Computed values

formula  space group  case  functional  remark  result
amorphous mixed oxide of indium, gallium and zinc in the atomic proportions 4:2:3  -  O atom (of a hydroxyl; neighbours Zn at 2.10 Å (which has 4 O), In at 2.16 Å (6 O), In at 2.25 Å (6 O); H at 0.989 Å; 0.99 Å from the defect) at interstitial H (charge +1; as a hydroxyl; nearest metals Zn at 2.4 Å, Zn at 2.5 Å, Ga at 2.6 Å, In at 2.7 Å and In at 2.8 Å)  r2SCAN  such values missed their lab check; a learned potential made the glass  quadrupole coupling C_Q of ¹⁷O -4.52 MHz; field-gradient asymmetry η 0.36
amorphous ternary oxide containing indium and gallium in a mole ratio of 2 to 1  -  O atom (bonded to 3 In and 1 Ga; 3.87 Å from the defect) at an O vacancy (charge 0; the missing O was bonded to 4 In; nearest metals In at 1.9 Å, In at 2.1 Å, In at 2.2 Å, In at 2.6 Å and In at 3.6 Å)  LAK on r2SCAN geometries  such values missed their lab check; a learned potential made the glass; it may ionize in a larger cell  quadrupole coupling C_Q of ¹⁷O -1.84 MHz
H-covered Si(001)-2×1, strained by +3.0% in its plane  -  neutral Al atom on Si's site, 2.51 nm² cell  HSE06-D3(BJ)//r2SCAN+rVV10  r2SCAN+rVV10 missed its lab check; its electronic state is in doubt  segregation energy from the ninth atomic layer to the top atomic layer (negative if favourable) 0.21 eV; segregation energy from the ninth atomic layer to the second atomic layer (negative if favourable) 0.05 eV; segregation energy from the ninth atomic layer to the third atomic layer (between the dimer rows) (negative if favourable) -0.22 eV; segregation energy from the ninth atomic layer to the third atomic layer (under a dimer row) (negative if favourable) 0.23 eV; segregation energy from the ninth atomic layer to the fourth atomic layer (between the dimer rows) (negative if favourable) -0.10 eV; segregation energy from the ninth atomic layer to the fourth atomic layer (under a dimer row) (negative if favourable) 0.16 eV
an extra Ru atom in hydrogenated amorphous silicon, with 10% H  -  charge -1, mean over cells' lowest sites  r2SCAN  a learned potential made the glass; an electronic state is unsure  net spin moment 1 μB
hydroxylated α-Al2O3(0001) surface with 15.3 bridging OH groups per nm²  -  C atom (in CH4Al; bonded to 3 H and Al) of reacted AlMe (turned into CH4Al (with H from the slab, on O)), coverage 0.73 per nm²  PBEsol ΔSCF on r2SCAN+rVV10 geometries  not checked against measurements; other products may be lower  core-level C 1s binding-energy shift (relative to C bonded to 3 H and Al in gaseous AlMe) -1.68 eV
clean NiAl(110) surface  -  surface Al atom (bonded to 6 Ni and 4 Al, and to C of the adsorbate; level with the adsorbate-free surface's top heavy atom) beside reacted ZnMe2 (split into CH3Zn (on Al and Ni) and CH3 (on Al and Ni)), coverage 1.08 per nm²  r2SCAN on r2SCAN+rVV10 geometries  other products may be lower  Bader charge of Al (ground state) 1.83 e; Bader charge of Al (with the core hole, counting its charge) 0.26 e
Sb on S's site in free-standing monolayer 1T-SnS2  -  -  r2SCAN+rVV10  a lower bound, as the guest's own compounds aren't counted; not checked against measurements  formation energy when neutral (Sn-rich, with Sb from solid Sb) 1.72 eV; formation energy when neutral (S-rich, with Sb from solid Sb) 2.41 eV
the third transition state in the aqueous cleavage of the Ge-Ge bond of Ge(GeH3)2F-GeH3 (a cluster model of germanium) by F⁻  -  3 further explicit waters, etchant at 1 mol/L, associative path; at this point: H transfer  B3LYP-D4/C-PCM  -  Ge-Ge distance (bond to the leaving group) 4.205 Å; magnitude of the imaginary frequency 767 cm-1
(Y, Ta)-codoped t-Hf0.5Zr0.5O2 (P42/nmc) with dopants on 6.25% and 6.25% of cation sites, respectively  -  clamped to the polar phase's (001) plane at -2% biaxial strain, in its own lowest orientation, one quasi-random Hf14Zr14Y2Ta2O64 cell  HSE06 on r2SCAN+rVV10 geometries  not checked against measurements  computed band gap (counting any defect levels) 5.5 eV
bimolecular gas-phase exchange WO2Cl2 + BH3 → WH(O)2Cl + BH2Cl  -  -  PBE0-D3(BJ)//ωB97X-D3(BJ)  not checked against measurements  reaction enthalpy at 298 K 27.8 kJ/mol
InGaZnO4  P2/m  fluorine–fluorine defect pair (F_O–F_i), with its cations ordered, in its lowest form at each charge  HSE06  the supercell may bias an open shell's anisotropy; not checked against measurements  lowest principal value of the elastic dipole (positive if it expands the crystal) (charge +2, Fermi level at the valence band top) 16.0 eV; middle principal value of the elastic dipole (positive if it expands the crystal) (charge +2, Fermi level at the valence band top) 18.1 eV; highest principal value of the elastic dipole (positive if it expands the crystal) (charge +2, Fermi level at the valence band top) 18.8 eV
dissociation of adsorbed CH3CHCH into adsorbed CH3CCH and an adsorbed H atom on Al-terminated γ-TiAl(110)  -  -  rev-vdW-DF2  not checked against measurements  reaction energy (each species adsorbed separately) -0.63 eV
protonolysis reaction MoO2Br2(g) + CH3OH(g) → MoO2(CH3O)Br(g) + HBr(g)  -  -  ωB97X-D3(BJ)  -  activation entropy at 298 K and 1 bar (from separated reactants, singlet path) -157.8 J/(mol K); zero-point contribution to the activation enthalpy (from separated reactants, singlet path) -10.7 kJ/mol
Sn adsorbed on free-standing single-layer SnO  -  -  rev-vdW-DF2  not checked against measurements  formation energy when neutral (from α-Sn) 1.89 eV; formation energy when neutral (Sn-rich) 1.89 eV; formation energy when neutral (O-rich) 4.52 eV
Rh(cyclo[C(CHCH3)CHCHCHCH]) adsorbed on Rh(111) precovered with 4.0 N per nm²  -  1.01 nm² cell  rev-vdW-DF2  this method missed its lab check on clean surfaces  formation energy (against Rh(s), CH4(g) and H2(g)) 6.36 eV
interfacial O in the Cu(111)/N-TaN(0001) coincidence interface (N-terminated TaN, WC structure type)  -  most stable site, one solute atom per 0.66 nm², matched at 4:3 surface cells, rotated by 30°, TaN strained by -0.6% and -0.6%  r2SCAN  an idealized interface, with no sites tried inside the TaN  shortest O-Cu distance from the solute 1.93 Å; shortest O-N distance from the solute 2.65 Å; Bader charge of the O solute -1.11 e; Voronoi volume of the O solute 9.8 Å³